First-principles data

formula & space group & functional & remark & energy of mixing from Y4As3Sb and Y4P3Sb in the Cmmm structure [meV/atom] \\
\hline
ordered YAs0.25P0.5Sb0.25 & No. 65 & BLYP & doubtful: it includes the strain energy of another functional's geometry & 16.80 \\
ordered YAs0.5P0.25Sb0.25 & No. 65 & vdW-DF-C09 & doubtful: it includes the strain energy of another functional's geometry & -8.400 \\